Calculated properties

- OH-terminated α-cristobalite SiO2(101) with 4.9 single Si-OH groups per nm², loss peak (mostly the O-H stretch of weakly hydrogen-bonded OH bonded to Si; the lower in wavenumber of 2 such) in the infrared difference spectrum (after less before, reacting groups only, field normal to the surface, 20 cm-1 line width) of the step O-H* + Si(nPr)Cl3 → O-Si(nPr)Cl2* + HCl, cell covering 1.6 square nanometres: r²SCAN+rVV10 (remark: not checked against measurements; the product may have lower forms) integrated IR intensity of a single line as high as the loss peak, per cell 18 km/mol
- β-Si3N4(0001) with 6.0 NH2 and 6.0 NH per nm², loss peak (mostly the N-H stretch of weakly hydrogen-bonded NH bonded to two Si) in the infrared difference spectrum (after less before, reacting groups only, field normal to the surface, 20 cm-1 line width) of the step Ru(dmbd)(CO)3 → Ru(dmbd)(CO)2* + CO (dmbd = 2,3-dimethylbutadiene), 1.5 nm² cell: r²SCAN+rVV10 (remark: not checked against measurements; the product may have lower forms) integrated IR intensity of a single line as high as the loss peak, per cell 21 km/mol
- a-InGaZnO4 with 6.9 surface OH sites per nm², loss peak (mostly the antisymmetric C-H stretch of CH3 bonded to C) in the infrared difference spectrum (after less before, reacting groups only, field normal to the surface, 20 cm-1 line width) of the step O-H* + O-SiH2(NEt2)* → (O)2SiH2* + HNEt2 (earlier: SiH2(NEt2)2 binds at O-H and loses NEt2 as HNEt2), cell covering 1.2 square nanometres: r²SCAN+rVV10 (remark: not checked against measurements; one small patch, and a learned potential made the glass; the product may have lower forms) integrated IR intensity of a single line as high as the loss peak, per cell 36 km/mol